DFT results

Q: What does PET-OMat-S (machine-learned potential) give for HfTiRuCo (space group #99)?
A: The c44 is 65.92 GPa, the ν_VRH is 0.314, the isotropic aggregate V_P is 4.979 km/s, the polycrystalline shear wave velocity is 2.592 km/s and the Θ_D (elastic) is 348.3 K.